Computed values

| crystal | space group | system | theory | remark | reduction of the lattice thermal conductivity at 300 K [%] | added thermal resistivity at 300 K [m K/kW] |
|---|---|---|---|---|---|---|
| cubic boron nitride | F-43m | substitutional Zn impurity at the B site, charge state +1, 2 unpaired electrons, free-carrier scattering neglected, defect concentration 1 × 10²⁰ cm⁻³ | r2SCAN + T-matrix and Boltzmann transport | this method missed its lab check on dopants that give free carriers; the defect's scattering is probably a little low; leaves out scattering by the defect's spin or reorientation; rough, as its spin state depends on the k-points; sensitive to a small gap between the defect's levels | 63 | 2.1 |